Simulation summary

perfect face-centred cubic Cu, pure uniaxial strain normal to (321) at 0 K, in the smallest cell, which cannot slip
functional: r2SCAN
mean transverse (lateral) stress at maximum normal stress, positive in tension: 14.5 GPa